formula & symmetry & functional & second-order elastic constant C$_{13}$ [GPa] & second-order elastic constant C$_{33}$ [GPa] & second-order elastic constant C$_{44}$ [GPa] \\
\hline
GaAlTeO6 & P-421m & r²SCAN & 145.0 & 486.9 & 133.9 \\